DFT results

Sr2Ir5Si4 (Fmmm)
functional: r²SCAN
reflectivity at 450 nm: 46 %
reflectivity at 550 nm: 48 %
reflectivity at 633 nm: 55 %
reflectivity at 650 nm: 55 %

Zr$_2$Se$_3$ (zirconium selenide) (C2/c)
functional: r²SCAN
reflectivity at 450 nm: 26 %
reflectivity at 550 nm: 22 %
reflectivity at 633 nm: 23 %
reflectivity at 650 nm: 26 %

BaCa2Ir (Cmcm)
functional: r²SCAN+rVV10
reflectivity at 450 nm: 44 %
reflectivity at 550 nm: 49 %
reflectivity at 633 nm: 50 %
reflectivity at 650 nm: 50 %

Sc$_2$Ni$_6$Si (scandium nickel silicide) (P$\bar{3}$m1)
functional: r²SCAN
reflectivity at 450 nm: 58 %
reflectivity at 550 nm: 59 %
reflectivity at 633 nm: 62 %
reflectivity at 650 nm: 62 %